Simulation summary

Ir2Co3 (R-3m, rhombohedral) / r2SCAN / site moments (Ir) 0.49 μB
InPbKBr6 (P-31c, trigonal) / HSE06 / calculated band gap 3.69 eV